Computed values

formula  space group  system  method  result
TiRu7O16  Immm  -  r2SCAN  shear modulus of elasticity 106 GPa; E 279 GPa
ScGaO3  I-4m2  -  r2SCAN  magnetization M 0.00 μ_B/atom
Cr3MoO6  R3  -  r2SCAN  formation energy from the elements -2.25 eV/atom
ZrMoGeC  P-6m2  -  PBEsol  shear modulus of elasticity 107 GPa; E 271 GPa
(NO2)NbF6(111)  Cmmm  -  r2SCAN+rVV10  surface energy 0.22 J/m^2
CaAl2Ge2  P-3m1  -  r2SCAN  compression modulus 64 GPa
LaSeS  P2_1/c  -  TASK  calculated TASK band gap indirectness (E_dir − E_g) 1.06 eV
Pt2Cu  P63/mmc  -  r2SCAN  compression modulus 234 GPa
SrTaN2(0001)  R-3m  -  r2SCAN  work function φ 3.26 eV
CdGe7P2  I-4m2  -  r2SCAN+rVV10  mass per unit volume 5.02 g/cc; energy relative to the most stable decomposition products 41 meV/atom; cohesive energy 3.71 eV/atom; DOS(E_F) 0.05 per eV per atom
BaCu2Zn9(100)  I4_1/amd  -  r2SCAN  surface energy 1.07 J/m^2
Na2MgSi  P63/mmc  -  r2SCAN+rVV10  formation energy from the elements -0.09 eV/atom
Ga19P7Se13  Cm  -  DD-RSH-CAM with spin-orbit coupling  calculated DD-RSH-CAM minimum direct gap minus fundamental gap 0.00 eV
Mg2AsI6Br  P-1  -  r2SCAN with independent particles and HSE06's gap, where absorption reaches 1 per μm  photon energy at which the absorption coefficient reaches 1 μm⁻¹ 3.33 eV
Ti2SiC3  R3m  -  r2SCAN  shear modulus of elasticity 153 GPa; E 378 GPa
Nb5V2Si  I4/mcm  -  r2SCAN  formation energy from the elements -0.16 eV/atom
BeMoN2  P6_3mc  -  an optimally tuned hybrid (PBE-based)  tuned SR EXX fraction 8.1 %; WF spread Ω for the orbital used to tune the hybrid 3.19 Å²
AlV4Se8  F-43m  -  r2SCAN  magnetization M 0.54 μ_B/atom
marcasite RuP2  -  -  r2SCAN  maximum directional lattice thermal conductivity at 300 K from the Boltzmann transport equation with r2SCAN 41.26 W/mK; direction-averaged phonon thermal conductivity of the isotopically pure crystal at 300 K from the Boltzmann transport equation with r2SCAN 43.63 W/mK; four-phonon scattering rate of heat-carrying phonons normalized to their total rate at 300 K (Boltzmann equation, r2SCAN functional) 1.8 %; cutoff MFP giving half of the total lattice thermal conductivity at 300 K by the BTE with the r2SCAN meta-GGA 82.0 nm; lattice contribution to the thermal conductivity along a at 300 K (Boltzmann transport, r2SCAN functional) 39.52 W/mK; b-axis κ_l at T = 300 K obtained by solving the BTE with the r²SCAN functional 39.99 W/mK
layered perovskite La2Ti2O7  P2_1  -  PBEsol  compression modulus 149 GPa
ErScZr2Ru4  P4/mmm  (001) surface  r2SCAN  work function φ 2.57 eV
Y3ZrO  Pm-3m  -  r2SCAN  mass per unit volume 5.45 g/cc; energy relative to the most stable decomposition products 157 meV/atom; DOS(E_F) 1.14 per eV per atom
Zr3NiAl2N  Fd-3m  spin-orbit: if heavy  phonons alone in r2SCAN, at 300 K  phonon-limited electrical resistivity at 300 K (r2SCAN, including any spin-orbit correction) 75.75 μΩ cm; electron mean free path λ at 300 K (r2SCAN, with any SOC correction) 7.3 nm
NbGaSi  Cmcm  start: r²SCAN  G0W0 from r2SCAN  Fermi-level renormalisation factor Z from single-shot GW on r²SCAN 0.72; G0W0 band narrowing at the Fermi level (r2SCAN starting point) 2 %; G0W0 occupied bandwidth (r2SCAN starting point) 12.57 eV